{"compound": "BePt6Ni", "space_group": "Fm-3m, No. 225", "method": "r2SCAN", "formation energy from the elements [eV per atom]": -0.18}
{"compound": "PbMgRbCs", "space_group": "P4/nmm, No. 129", "system": "non-spin-polarized", "method": "r2SCAN", "calculated density [g/cm^3]": 3.55, "cohesion energy [eV per atom]": 1.67, "N(EF) [per eV per atom]": 0.73}
{"compound": "Na7K5O6", "space_group": "C2, No. 5", "method": "r2SCAN", "formation energy from the elements [eV per atom]": -1.22}
{"compound": "Heusler MnRh2Ge", "space_group": "Fm-3m, No. 225", "method": "r2SCAN+rVV10", "formation energy from the elements [eV per atom]": -0.60}